Calculated properties

Task: estimate the rVV10 result for the point defect Cl_C in rhombohedral Ni3C (substitution level 1/8) (remark: doubtful: it includes the strain energy of another functional's geometry).
Answer: ΔE_sub 2.21 eV

Task: estimate the rev-vdW-DF2 result for the point defect Mn_V in V2WFe (Fm-3m) (substitution level 1/16) (remark: doubtful: it includes the strain energy of another functional's geometry).
Answer: ΔE_sub 1.12 eV